First-principles data

crystal; space group; case; theory; remark; result
3C-silicon carbide; F-43m, no. 216; Ti replacing C (Ti_C), charge +1, 1 unpaired electron, Ti relaxed off the site, like an interstitial beside a vacancy, no free-carrier scattering; HSE06 (partly with r2SCAN force constants) + T-matrix and Boltzmann transport; "the same calculation in r2SCAN missed its lab check on dopants that give free carriers; the defect's scattering is probably a little low; leaves out scattering by the defect's spin or reorientation; may not be converged in the phonon mesh; rough, as it's largely extrapolated to long waves; from a small supercell, whose images affect the defect strongly"; κL at 300 K with 1 × 10²¹ defects/cm³ 76.2 W m-1 K-1
bixbyite In2O3; Ia-3; Pb on In's site, C2-symmetric In site, charge +1, no free-carrier scattering, 1e20 defects/cm³; HSE06 (partly with r2SCAN force constants) + T-matrix and Boltzmann transport; "the same calculation in r2SCAN missed its lab check on dopants that give free carriers; the defect's scattering is probably a little low"; lattice thermal conductivity κL at 300 K including only the force-constant perturbation of the defect 12.6 W m-1 K-1
indium gallium zinc oxide; R3m, no. 160; Zr replacing Ga (Zr_Ga), ordered model, charge +1, no free-carrier scattering, 1e20 defects/cm³; PBEsol (partly with r2SCAN force constants) + T-matrix and Boltzmann transport; "the same calculation in r2SCAN missed its lab check on dopants that give free carriers; the defect's scattering is probably a little low; the real, disordered material conducts heat much less well"; c-axis lattice thermal conductivity κL at 300 K 16.2 W m-1 K-1
B4 zinc oxide; -; Mn replacing Zn (Mn_Zn), neutral, 5 unpaired electrons, 1e20 defects/cm³; PBEsol (partly with r2SCAN force constants) + T-matrix and Boltzmann transport; "the same calculation in r2SCAN missed its lab check; leaves out scattering by the defect's spin or reorientation"; "lattice thermal conductivity perpendicular to the c axis at 300 K 40.8 W m-1 K-1; c-axis lattice thermal conductivity κL at 300 K 44.5 W m-1 K-1"
monoclinic hafnium oxide; -; Mg at an interstitial site (Mg_i), charge +2, no free-carrier scattering, averaged over directions; HSE06 (partly with r2SCAN force constants) + T-matrix and Boltzmann transport; "the same calculation in r2SCAN missed its lab check on dopants that give free carriers; the defect's scattering is probably a little low; the host's anharmonic force constants fit less well than usual"; "lattice contribution to the thermal conductivity at 300 K with 1 × 10¹⁷ defects per cm³ 13.1 W m-1 K-1; κph (T = 300 K, n_def = 1 × 10¹⁸ cm⁻³) 13.0 W m-1 K-1; phonon thermal conductivity at 300 K and a defect density of 1 × 10¹⁹ cm⁻³ 12.7 W m-1 K-1; phonon thermal conductivity at 300 K and a defect density of 1 × 10²⁰ cm⁻³ 10.7 W m-1 K-1; κL at 300 K with 1 × 10²¹ defects/cm³ 6.06 W m-1 K-1"